Calculated properties

[HSE12s] yttrium scandium telluride (YSc2Te4), (001) film, approximately 13 Å thick, indexed in the unit cell of the ordered structure: vacuum work function = 4.72 eV
[DFT (r2SCAN)] Mn5FeCo6 in Cmmm, (010) surface, 17.9 Å film: vacuum work function = 4.40 eV
[DFT (PBEsol)] CaLa2Pt2 intermetallic in P4/mbm, (100) face, 11.9 Å thick film: vacuum work function = 2.84 eV
[DFT (PBEsol)] CaMgPt2Al intermetallic in I-4m2, (100) face, 6.1 Å thick film (remark: doubtful): vacuum work function = 3.88 eV
[hybrid DFT (HSE06)] Pd2In intermetallic in C2/m, (110) face, 11.1 Å thick film: vacuum work function = 4.27 eV
[HSEsol] CrRh2 intermetallic, (010) film, ~14 Å thick ({10-10} of the parent hexagonal lattice): vacuum work function = 5.00 eV
[DFT (r2SCAN)] calcium scandium boride (CaScB4) in P6/mmm, (11-20) face, 9.5 Å thick film: vacuum work function = 3.04 eV
[hybrid DFT (HSE06)] magnesium platinum palladium boride (Mg2Pt4Pd2B) in I4/mmm, (101) face, 4.6 Å thick film: vacuum work function = 5.30 eV
[hybrid DFT (HSE06)] AuPd2InSn2, (10-10) film, about 12 Å thick (on the ordered crystal's own axes), with Cu for the outermost Sn: vacuum work function = 4.49 eV
[DFT (PBEsol)] palladium silver fluoride (PdAgF4), (100) film, t_film ≈ 11 Å, surface ∥ parent {110}_tet, Br replacing the outermost F: vacuum work function = 5.43 eV
[DFT (PBEsol)] VCo3 intermetallic in R-3m, (0001) face, 8.0 Å thick film (remark: doubtful): vacuum work function = 5.13 eV
[DFT (LDA)] InAl5 intermetallic in P4/mmm, (110) face, 6.3 Å thick film: vacuum work function = 4.56 eV
[DFT (r2SCAN)] gold(11-20) slab, 10.3 Å thick film: vacuum work function = 4.97 eV [measured: Au (Fm-3m): work function 5.31 eV (photoelectric)]
[rev-vdW-DF2] Ag9Cu intermetallic in P4/m, (101) face, 13.5 Å thick film: vacuum work function = 4.44 eV
[r²SCAN-L] Pt2SnBi in P-6m2, (11-20) surface, 10.6 Å film: vacuum work function = 4.39 eV
[DFT (LDA)] strontium iridium copper silicide (Sr2Ir2CuSi3) in Amm2, (010) face, 6.3 Å thick film: vacuum work function = 3.31 eV
[r²SCAN+rVV10] RhPt2Ni2Al5 intermetallic in P4/mmm, (110) face, 6.2 Å thick film (remark: doubtful: the k-mesh, or the interpolation on it, may be too coarse): vacuum work function = 4.93 eV
[DFT (PBEsol)] Pd8Al intermetallic, (001) film, ca. 8 Å thick: vacuum work function = 5.08 eV
[HISS] gallium germanide (Ga5Ge) in Cmmm, (010) face, 6.0 Å thick film: vacuum work function = 4.66 eV
[rVV10] Hf3V2S10 in C2/m, sheet, 2 layers: vacuum work function = 6.16 eV
[rev-vdW-DF2] TaPd2 intermetallic in Immm, (100) face, 7.1 Å thick film: vacuum work function = 4.57 eV
[DFT (PBEsol)] Cu5GaAl2 intermetallic in I4/mmm, (100) face, 10.5 Å thick film: vacuum work function = 4.77 eV
[hybrid DFT (HSE06)] AsSiTe2Ti2, neutral Te monovacancy (V(Te)) in a sheet, 24 atoms per supercell (remark: doubtful): vacuum work function = 4.66 eV
[rev-vdW-DF2] MgPtIn intermetallic in I4mm, (110) face, 14.7 Å thick film: vacuum work function = 4.39 eV